Simulation summary

With DFT-PBEsol, we obtain for MnP-type PdSi in Pnma (+1.5% uniaxial strain along [010]) a calculated bandgap energy of 0.00 eV. In experiments on unstrained PdSi (B31, Pnma), the band gap is 0 eV (a metal, no gap).
Calculations on intermetallic Ru2AgCu5 in P3m1 (uniaxial strain ∥ [0001]: -1.5%) with vdW-DF-cx yield a calculated bandgap energy of 0.00 eV.
Calculations on SnSb2Te4 in R-3m with GW (G₀W₀@r2SCAN) yield a calculated bandgap energy of 0.43 eV.
Calculations on intermetallic InPtAu6 in I4/mmm with r2SCAN+rVV10 yield a calculated bandgap energy of 0.00 eV.
With DFT-PBEsol, we obtain for the hafnium titanium vanadium nitride HfTi2V2N5 in R3m a calculated bandgap energy of 0.00 eV.
Calculations on intermetallic ZrAg6Al in P4/mmm with DFT-HSE06 yield a calculated bandgap energy of 0.00 eV.
Calculations on Sc4Te3Se in Cmmm (-1.2% uniaxial strain along [100]) with DFT-PBEsol yield a calculated bandgap energy of 0.00 eV.
Calculations on zinc-blende BeS in F-43m (+2% biaxial strain in (001), no Poisson relaxation) with PBEsol+D3(BJ) yield a calculated bandgap energy of 2.78 eV. Experimentally, unstrained BeS (F-43m) has a band gap of 5.5 eV.